Simulation summary

According to PET-MAD (a learned potential), the Ru (202̄1) GB with C interstitials at sites 1 and 2 has a segregation energy per point defect of -0.812 eV, a GB energy of -0.261 J/m² and an excess volume V_ex of 0.431 Å. At the the mean of r2SCAN and BEEF-vdW level, O₂ on Cu_ML/Ru(0001) (θ_O = 3/8 ML, O adjacent to the pair) shows a ΔE‡(O₂ dissociation) of 0.43 eV, an adsorption energy of dissociatively adsorbed O₂ of 0.09 eV and a surface work function (WF) before interaction with the incident O₂ of 6.26 eV. According to a tunnelling model on r2SCAN (VASP, relaxed, force limit: 0.01, k points: 3), substitutional B on Ge site 5 in plane 1 of the Si₀.₅Ge₀.₅/amorphous Ti₀.₅₀(Si,Ge)0.50 interface (4 Ti and 2 Ge neighbors, wide sample 9) has a log10(contact resistivity in ohm-cm²) of -9.22. According to HSE06+SOC, P for Si in plane 1 (site 6, with 4 Ti and 3 Si as neighbours) at a contact of amorphous Ti0.50Si0.50 on Si, wide sample 4 has an energy change on segregation from the bulk of -0.951 eV and a ΔΦ_Bn of 0.00574 eV. At the a tunnelling model on HSE06+SOC level, substitutional As on Si site 1 (1 Ge and 3 Si neighbors) in layer 5 of the a-Ti₀.₃₃(Si,Ge)0.67/Si₀.₅Ge₀.₅ interface (sample 4) shows a log10(contact resistivity in ohm-cm²) of -9.49. At the PET-MAD (a learned potential) level, the phosphorus defect of charge +1 moving along an O-Si⁴⁺-O unit in the amorphous SiO₂ network (structure A, around site 5, 119° and 156° Si-O-Si bridges) shows a site energy difference (final site minus initial site) of 0.747 eV and a migration barrier of 1.81 eV. According to PET-MAD (a learned potential), O/Fe(110) has an O adsorption energy at 1/4 ML coverage of -4.84 eV, an energy of adsorption of additional oxygen from 1/4 up to 1/2 monolayer coverage of -3.32 eV, a differential O adsorption energy from 1/2 to 1 ML of -2.70 eV and a ν_⊥(O) at 1/4 ML of 483 cm⁻¹. At the PET-MAD (a learned potential) level, the Cu Σ11(332) boundary containing one loose-site vacancy per 2-fold cell shows a segregation energy per point defect of 0.0414 eV, a GB energy of 1.10 J/m² and an excess volume V_ex of 0.405 Å. At the the mean of r2SCAN and BEEF-vdW level, the O/Os(0001) system at an applied strain of -1% shows an O adsorption energy at 1/4 ML coverage of -2.47 eV, a Δφ(θ = 1/4 ML) of 0.02 eV and a swap energy of the two topmost layers of the oxygen-covered surface of 0.00 eV atom⁻¹. According to LDA (CP2K, on a learned potential's structure, mesh ang: 20, transmission mesh ang: 65), a Σ11(332) grain boundary in copper with carbon both occupying interstice 1 and replacing the host atom at the large-volume site has a specific GB resistivity γ of 0.5437 fΩ m². At the PET-MAD (a learned potential, grain ang: 16, relaxed ang: 12) level, Mo Σ3(110) twist GB with O_i at site 1 shows a segregation energy per point defect of -1.91 eV, a GB energy of -0.813 J/m² and an excess volume V_ex of 0.287 Å. At the PET-MAD (a learned potential, grain ang: 18, relaxed ang: 13) level, a Σ3(111) grain boundary in Ir with F for its roomy atom, in a 2-fold cell shows a segregation energy per point defect of -1.06 eV and an excess volume V_ex of 1.01 Å. According to LDA (Quantum ESPRESSO, on a learned potential's structure, mesh ang: 42), a Σ5(310) grain boundary in Cu with S at interstitial site 1 and O at interstitial site 3 has a segregation energy per point defect of -1.31 eV and a GB energy of -1.07 J/m². According to r2SCAN (VASP, relaxed, mesh: 4, spin orbit: False), the Ge diffusion hop along the Si⁰–C–O path, with C substituting for Si²⁺, in Si(001)/SiO₂ interface model B at a strain of +4.0% (entry 12: Si–Si bond length 2.34 Å, Si–O–Si bond angle 138°) has an E_form vs. the atom in crystalline Si of 2.75 eV and a site energy difference (final site minus initial site) of -2.95 eV. At the PET-MAD (a learned potential) level, arsenic diffusing via Si⁰–Si³⁺–O at the SiO₂/Si(111) interface strained by -7.0% (model A, entry 12: d(Si–Si) = 2.39 Å, ∠Si–O–Si = 133°) shows an E_form vs. the atom in crystalline Si of 2.56 eV and a site energy difference (final site minus initial site) of 1.52 eV. At the the mean of r2SCAN and BEEF-vdW level, O₂ on the clean (111) surface of silver (remark: may be unconverged) shows a surface work function (WF) before interaction with the incident O₂ of 4.55 eV. At the PET-MAD (a learned potential) level, a Σ3 (110) twist grain boundary in Mo with N atoms at interstitial sites 1 and 2 shows a segregation energy per point defect of -1.07 eV, a GB energy of -0.973 J/m² and an excess volume V_ex of 0.434 Å. According to HSE06+SOC, the sulfur dopant replacing germanium at site 5 of atomic plane 4 (coordinated by 1 Ge and 3 Si) at the interface between Si₀.₅Ge₀.₅ and amorphous Ti₀.₅₀(Si,Ge)0.50, wide sample 3 has an energy change on segregation from the bulk of -1.54 eV and a ΔΦ_Bn of -0.424 eV. According to LDA (SIESTA, on a learned potential's structure, single-ζ), a Σ13(134) Mo grain boundary with S substituted at both the loose and tight sites has a specific GB resistivity γ of 1.113 fΩ m². At the HSE06 level, zinc migrating along the Si(I)–O–Si(II) linkage with a bond angle of 130° at the interface between (111)-oriented silicon and SiO₂ (model E, across 14) shows an E_form vs. the atom in crystalline Si of 0.0234 eV and a migration barrier of 1.40 eV. At the PET-MAD (a learned potential) level, a Σ5(310) grain boundary in Cu with S for its roomy atom shows a segregation energy per point defect of -0.527 eV and an excess volume V_ex of 1.17 Å. According to LDA (CP2K, on a learned potential's structure), a 2-fold supercell of the Σ3(112) tungsten grain boundary with fluorine in interstice 1, hydrogen in interstice 3 and sulfur replacing the host atom at the spacious site has a specific GB resistivity γ of 1.668 fΩ m². At the HSE06+SOC level, substitutional Ga on Si site 1 (1 Ge and 3 Si neighbors) in layer 1 of the a-Ti₀.₃₃(Si,Ge)0.67/Si₀.₅Ge₀.₅ interface (sample 3) shows an energy change on segregation from the bulk of -0.439 eV and a ΔΦ_Bn of 0.410 eV. At the HSE06+SOC level, substitutional Sb on Si site 1 (1 Ge and 3 Si neighbors) in layer 5 of the a-Ti₀.₃₃(Si,Ge)0.67/Si₀.₅Ge₀.₅ interface (sample 4) shows an energy change on segregation from the bulk of -0.229 eV and a ΔΦ_Bn of -0.974 eV. At the PET-MAD (a learned potential) level, oxygen on a monolayer of Pt on Ru(0001), after 30 L of O2 at 200 K shows a differential adsorption energy of atomic oxygen at the coverage reached of -0.785 eV and a mean E_ad of atomic oxygen of -1.18 eV. At the r2SCAN (our DFT code, four layers) level, oxygen on W(110) at +2% strain shows an O adsorption energy at 1/4 ML coverage of -4.44 eV, an energy of adsorption of additional oxygen from 1/4 up to 1/2 monolayer coverage of -4.40 eV, a differential O adsorption energy from 1/2 to 1 ML of -3.86 eV and a ν_⊥(O) at 1/4 ML of 496 cm⁻¹. According to r2SCAN (VASP, relaxed), the Al-on-Si defect in atomic layer 2 (site 1, next to 4 Si atoms) of the Si/amorphous Ti₀.₃₃Si₀.₆₇ junction, sample 3 has an energy change on segregation from the bulk of -0.521 eV, a ΔΦ_Bn of 0.199 eV and a volume change on adding the dopant of -4.13 Å^3. According to r2SCAN (CP2K, on a learned potential's structure, mesh: 2), Si hopping along SiH2(for O)-Si⁴⁺-NH(for O) at a Si(001)/SiO2 interface, model A (around 19: Si-O-Si 144° and 155°) has an E_form vs. the atom in crystalline Si of 3.76 eV and a site energy difference (final site minus initial site) of -0.535 eV. According to PET-OMATPES (a learned potential), a Σ11(113) grain boundary in Co with N in hole 1 and Si for its tight atom has a segregation energy per point defect of -0.0434 eV, a GB energy of 0.445 J/m² and an excess volume V_ex of 1.41 Å. According to PET-MAD (a learned potential), the Ru (101̄4) grain boundary with substitutional F at the tight site has a segregation energy per point defect of -2.03 eV, a GB energy of 0.376 J/m² and an excess volume V_ex of 0.567 Å. According to LDA (CP2K, on a learned potential's structure), a (101̄3) grain boundary in ruthenium with sulfur occupying interstice 1 and replacing the host atom at the spacious site has a specific GB resistivity γ of 0.6736 fΩ m². At the the mean of r2SCAN and BEEF-vdW level, the O/Pt(111) system at an applied strain of +3% shows an O adsorption energy at 1/4 ML coverage of -1.35 eV, an energy of adsorption of additional oxygen from 1/4 up to 1/2 monolayer coverage of -0.915 eV, a differential O adsorption energy from 1/2 to 1 ML of 0.0961 eV, a Δφ(θ = 1/4 ML) of 0.17 eV, a ν_⊥(O) at 1/4 ML of 407 cm⁻¹ and a swap energy of the two topmost layers of the oxygen-covered surface of 0.00 eV atom⁻¹.